First-principles data

1. La2CoGeN [P2_1/m]: r2SCAN elastic tensor component C44 45.6 GPa, elastic tensor component C55 32.0 GPa, elastic tensor component C66 33.8 GPa, elastic tensor component C15 1.6 GPa, elastic tensor component C25 -0.7 GPa, elastic tensor component C35 -5.9 GPa